Calculated properties

Compound  Space group  Method  Energy offset between the first and second valence bands [eV]
Tl2AsHS4  P1  r²SCAN+rVV10  0.24